- La5SnTe4 in #87, (110)-oriented surface, 14.4 Å thin film: DFT (r2SCAN) work function 2.61 eV
- Mn6Ge2P in P-62m, (10-10) surface, 5.5 Å film: DFT (r2SCAN) work function 4.30 eV
- ordered Mg1.5Zn1.5La in #160, (11-20)-oriented surface, 5.0 Å thin film: DFT-PBEsol work function 3.50 eV
- Nb6MoRu in I4/mmm, (100) surface, 11.3 Å film: DFT-PBEsol work function 4.44 eV
- TiMo2 in #139, (110)-oriented surface, 4.4 Å thin film: DFT-PBEsol work function 4.55 eV
- Ti5Se4 in I4/m, (110) surface, 6.8 Å film: DFT-PBEsol work function 3.65 eV
- Pt3TaTeSe7, neutral Te-on-Pt antisite (next to 4 Se and 2 Te) in a sheet, 36-atom cell: DFT-PBEsol (remark: doubtful) work function 4.61 eV
- HfTe in #187, (11-20)-oriented surface, 5.5 Å thin film: WC+SOC work function 3.82 eV
- Zr6C2N, thin (101)-oriented layer, approximately 10 Å in thickness, {301}-oriented in the parent tetragonal frame, boron in place of the outermost carbon: DFT (r2SCAN) work function 3.36 eV
- Sr6Pt2Au in #162, (10-10)-oriented surface, 12.9 Å thin film: SOGGA work function 2.70 eV
- Ag2Al in #15, (110)-oriented surface, 8.2 Å thin film: DFT-PBEsol (remark: doubtful: this method may have relaxed the cell to another structure than the given one) work function 4.29 eV
- PdCo2NiGe2 in #156, (11-20)-oriented surface, 6.0 Å thin film: HISS (remark: doubtful) work function 4.70 eV
- WSnS4, Al at the Sn position in a sheet, 1 out of 6: DFT-PBEsol work function 5.86 eV
- YPdBi2 in #129, (100)-oriented surface, 9.2 Å thin film: DFT (r2SCAN) work function 3.93 eV
- SrZn3 in #12, (100)-oriented surface, 10.6 Å thin film: DFT (r2SCAN) work function 2.89 eV
- Ti2CoIn in C2/m, (100) surface, 12.3 Å film: hybrid DFT (HSE06) work function 2.96 eV